DFT results

r2SCAN meta-GGA predicts that K2Bi2Ni2O7 (P-3m1) has a calculated k-mesh bandgap (can be wider than the actual bandgap, values under 0.1 eV given as 0) of 1.42 eV.

r2SCAN meta-GGA gives BaCr<sub>2</sub>V<sub>2</sub>O<sub>8</sub> (P1, No. 1) a calculated k-mesh bandgap (can be wider than the actual bandgap, values under 0.1 eV given as 0) of 0.27 eV.

PBE+U predicts that IrCr<sub>2</sub>O<sub>6</sub> (P4<sub>2</sub>/mnm, No. 136) has a calculated k-mesh bandgap (can be wider than the actual bandgap, values under 0.1 eV given as 0) of 0.00 eV.

r2SCAN meta-GGA predicts that Mn<sub>2</sub>BiVO<sub>6</sub> (Cmcm, No. 63) has a calculated k-mesh bandgap (can be wider than the actual bandgap, values under 0.1 eV given as 0) of 1.72 eV.

r2SCAN meta-GGA gives Cs<sub>2</sub>Co<sub>2</sub>ZnO<sub>4</sub> (C2/c, No. 15) a calculated k-mesh bandgap (can be wider than the actual bandgap, values under 0.1 eV given as 0) of 1.30 eV.

PBE+U gives NiFe<sub>2</sub>Cr<sub>2</sub>O<sub>8</sub> (Cmce, No. 64) a calculated k-mesh bandgap (can be wider than the actual bandgap, values under 0.1 eV given as 0) of 1.04 eV.

PBE+U gives Gd3Al3B2Si (P63/mmc) a calculated k-mesh bandgap (can be wider than the actual bandgap, values under 0.1 eV given as 0) of 0.00 eV.

r2SCAN meta-GGA gives Na<sub>2</sub>Fe<sub>3</sub>PdO<sub>6</sub> (R-3m, No. 166) a calculated k-mesh bandgap (can be wider than the actual bandgap, values under 0.1 eV given as 0) of 0.00 eV.

GGA-PBE predicts that Sm<sub>4</sub>Cr<sub>5</sub>Fe<sub>3</sub> (P6<sub>3</sub>/mmc, No. 194) (remark: 4f levels left out) has a calculated k-mesh bandgap (can be wider than the actual bandgap, values under 0.1 eV given as 0) of 0.00 eV.

r2SCAN meta-GGA gives La<sub>5</sub>MnOs<sub>3</sub>O<sub>16</sub> (P-1, No. 2) a calculated k-mesh bandgap (can be wider than the actual bandgap, values under 0.1 eV given as 0) of 0.00 eV.

PBE+U predicts that Ba<sub>2</sub>ZrVO<sub>6</sub> (I4/mmm, No. 139) has a calculated k-mesh bandgap (can be wider than the actual bandgap, values under 0.1 eV given as 0) of 1.04 eV.

PBE+U predicts that KNaMn<sub>4</sub>O<sub>8</sub> (Pmmn, No. 59) has a calculated k-mesh bandgap (can be wider than the actual bandgap, values under 0.1 eV given as 0) of 0.53 eV.

GGA-PBE gives Sm<sub>2</sub>Fe<sub>3</sub>As<sub>4</sub> (Ibam, No. 72) (remark: 4f levels left out) a calculated k-mesh bandgap (can be wider than the actual bandgap, values under 0.1 eV given as 0) of 0.00 eV.

GGA-PBE gives Mn<sub>2</sub>PbBi (Amm2, No. 38) a calculated k-mesh bandgap (can be wider than the actual bandgap, values under 0.1 eV given as 0) of 0.00 eV.

r2SCAN meta-GGA gives KCrGeO<sub>4</sub> (P2<sub>1</sub>3, No. 198) a calculated k-mesh bandgap (can be wider than the actual bandgap, values under 0.1 eV given as 0) of 1.19 eV.

PBE+U gives FeCr<sub>2</sub>PtO<sub>6</sub> (Cmmm, No. 65) a calculated k-mesh bandgap (can be wider than the actual bandgap, values under 0.1 eV given as 0) of 0.00 eV.